Simulation summary

Crystal & Symmetry & System & Functional & Remark & Result \\
\hline
PtNiGeSi & No. 6 & at 2.5 GPa & PBEsol & - & density of states within about 0.2 eV of the Fermi level 0.263 states/eV per atom \\
Ni$_{2}$Ga$_{3}$ & No. 164 & - & PBEsol & - & density of states within about 0.2 eV of the Fermi level 0.290 states/eV per atom; Drude plasma energy (mean over directions) 5.491 eV; Drude plasma energy (in the basal plane) 5.896 eV; Drude plasma energy (along c) 4.576 eV; resistivity times mean free path, ρλ (mean over directions) 12.85 10⁻¹⁶ Ω m²; resistivity times mean free path, ρλ (in the basal plane) 11.31 10⁻¹⁶ Ω m² \\
ordered W$_{2}$Ga$_{0.5}$Al$_{0.5}$C & No. 187 & - & SCAN & - & density of states within about 0.2 eV of the Fermi level 0.519 states/eV per atom \\
L12 Ni$_{3}$Si & - & +1% biaxial strain in the (001) plane & AM05 & doubtful & density of states within about 0.2 eV of the Fermi level 0.462 states/eV per atom \\